Within MACE-MPA-0+D3(BJ) (machine-learned potential), Ca3LuNP2 (Immm) (remark: without LO-TO splitting) is found to have an ω_max(Γ) of 516 cm⁻¹.